Computed values

Task: estimate the DD-r2SCAN result for the Sr_Zr defect in m-ZrO2 (total magnetic moment 1 μB for q = +1 and 0 μB for q = 0) (remark: the same atoms are lower as another defect; such values missed their lab check).
Answer: effective phonon frequency ħΩ for charge state +1 in the +1/0 configuration coordinate diagram 31 meV, lattice relaxation energy in charge state 0, starting from the relaxed structure of charge state +1 1.49 eV, S (q = 0, from the q = +1 geometry) 40, effective phonon frequency ħΩ for charge state 0 in the +1/0 configuration coordinate diagram 33 meV and emission FWHM at 0 K for electron capture in charge state +1 0.59 eV

Q: What does HISS give for the Mg_Ti defect in anatase TiO2 (I41/amd, no. 141) (total magnetic moment 2 μB for q = +2 and 1 μB for q = +1) (remark: the same atoms are lower as another defect; such values missed their lab check)?
A: The effective phonon frequency ħΩ for charge state +2 in the +2/+1 configuration coordinate diagram is 43 meV, the lattice relaxation energy in charge state +1, starting from the relaxed structure of charge state +2 is 1.65 eV, the S (q = +1, from the q = +2 geometry) is 31, the effective phonon frequency ħΩ for charge state +1 in the +2/+1 configuration coordinate diagram is 49 meV and the emission FWHM at 0 K for electron capture in charge state +2 is 0.68 eV.